| Formula | Case | Theory | Remark | Solute binding energy at the most stable site relative to a substitutional site in bulk Mo, negative if bound [eV] |
|---|---|---|---|---|
| Mn at the Σ3 (112)[1-10] symmetric tilt grain boundary in bcc Mo | one solute atom per 0.73 nm² | RPBE | the same calculation in r2SCAN missed its lab check | -0.11 |